Calculated properties

Rh₃ZnO₆ (space group Cmmm) / r2SCAN meta-GGA / formation energy: -0.99 eV/atom
CuHf₂Ge₄ (space group Cmcm) / r2SCAN meta-GGA / formation energy: -0.45 eV/atom
Ag₆Pt₇ (space group R-3m) / r2SCAN meta-GGA / formation energy: -0.01 eV/atom
K3Pu2ZrS6 (space group C2/m) / r2SCAN+rVV10 / formation energy: -1.90 eV/atom
PtCoCl₆ (space group C2/c) / r2SCAN+U+rVV10 / formation energy: -0.80 eV/atom
InTa4Se4S4 (space group F-43m) / r2SCAN meta-GGA / formation energy: -1.01 eV/atom
BaLi₂SiO₄ (space group P6₃cm) / r2SCAN meta-GGA / formation energy: -2.87 eV/atom
cubic SrF₂ / r2SCAN meta-GGA / formation energy: -4.24 eV/atom; vs experimental value: formation enthalpy = -1217 kJ/mol (fluorite)
Rh₃Ni₄ (space group I4/mmm) / r2SCAN meta-GGA / formation energy: 0.04 eV/atom
MgY₂La₈ (space group C2/m) / r2SCAN meta-GGA / formation energy: 0.04 eV/atom
Th₂CCl₃ (space group C2/m) / r2SCAN+rVV10 / formation energy: -1.88 eV/atom
Ni₃FeAs₂ (space group P-1) / r2SCAN meta-GGA / formation energy: -0.15 eV/atom